DFT results

At the GGA-PBEsol level, Bi₁₁NiF₃₆ [C2] shows a density of 8.18 g/cm³ and an energy above competing phases of 49 meV/atom.
According to r²SCAN, Rb₂LiYF₆ [Fm-3m] has a density of 4.08 g/cm³, an energy above competing phases of 30 meV/atom and a cohesive energy of 4.85 eV/atom.